When ordered Sn₀.₂₅Ge₀.₃₇₅Si₀.₃₇₅ (space group P3m1) is calculated with DFT (r2SCAN), the lattice constant a is 4.107 Å and the lattice constant c is 13.46 Å.